First-principles data

At the r2SCAN meta-GGA level, the (11-20) surface of CaAuAs [P63mc] (4.4 Å film) shows a computed minimum direct band gap of 1.035 eV. At the WC level, a trigonal Rh₂Pt(0001) slab [P3̄m1] (19.9 Å film) (remark: doubtful: it includes the strain energy of another functional's geometry) shows a surface energy per unit area of 2.63 J/m2. According to r2SCAN+D3(BJ)+SOC, orthorhombic MgZnSe₂ [Pmc2₁] has a computed minimum direct band gap of 2.352 eV. According to r2SCAN+SOC, Ge substituting for As (5-fold site) in Ca2Ni3As4 [P4mm] (1 in 16) (remark: doubtful: it includes the strain energy of another functional's geometry) has a substitution energy E_sub of 0.55 eV. According to r2SCANh, the point defect Tl_Hg in trigonal Mg₃HgZn₂Te₆ [P3m1] (1 in 4) has a computed E_LUMO − E_HOMO of 0.000 eV. At the DFT (PBEsol) level, the point defect Co_Ir in tetragonal LaIrSiP [P4/nmm] (1 in 8) shows a substitution energy E_sub of 0.85 eV. According to r2SCAN+D3(BJ), VSnS2Se2 [P2/m] has a total magnetic moment per atom of 0.18 Bohr magnetons per atom. At the SevenNet-l3i5 (machine-learned potential) level, the point defect Bᵢ (q = 0) in tetragonal U₂PtC₂ [I4/mmm] (25-atom cell, from the pure elements) shows an E_form of 0.24 eV. At the DFT (PBEsol) level, a trigonal Ti₃Co₂Cu(101̄0) slab [P3̄m1] (14.5 Å film) shows a total magnetic moment per atom of 0.00 Bohr magnetons per atom. At the HSE06 hybrid DFT level, the (110) surface of FeCoPdNi [P4mm] (5.4 Å film) shows a near-Fermi-level density of states (DOS, window half-width ≈ 0.2 eV) of 0.321 states/eV per atom, a spin polarization near the Fermi level of -20.09 % and a largest local spin magnetic moment μ_spin of 3.422 μ_B. At the HISS level, monoclinic Zn₅SSe₂Te₂ [Cm] shows a computed minimum direct band gap of 2.350 eV. According to r2SCAN meta-GGA, a rhombohedral InGa₃N₂As₂(112̄0) slab [R3m] (9.1 Å film) has a surface energy per unit area of -0.09 J/m2. At the r2SCAN meta-GGA level, the point defect V_Ba (q = 0) in tetragonal Ba₂Ag₃In₄Ga [P4̄m2] (30-atom cell) shows a mean outward relaxation of the nearest neighbours around the defect of -0.040 Å and a maximum host-atom displacement of 0.434 Å. According to DFT-LDA, triclinic Ca₆Ag₅PdAl₉ [P1] (far pair) has a near-Fermi-level density of states (DOS, window half-width ≈ 0.4 eV) of 0.473 states/eV per atom. At the HSE06 hybrid DFT level, the point defect Au_Cd in orthorhombic Cd₂GeAs₄ [Pnma] (1 in 8) (remark: doubtful: it includes the strain energy of another functional's geometry) shows a substitution energy E_sub of 0.83 eV. According to PBEsol+D3(BJ), a monoclinic SnGe₂(100) slab [C2/m] (12.6 Å film, hydrogen-capped) has an ionisation energy of 4.13 eV.